First-principles data

YCr6Ge6 (yttrium chromium germanide) [P6/mmm, no. 191], (10-11) slab, slab thickness = 3.9 Å by DFT-r2SCAN => surface energy 1.53 J/m2
intermetallic ScHf3Al8 [P3m1, no. 156] by DFT-r2SCAN => lattice constant a 5.245 Å, lattice constant c 8.699 Å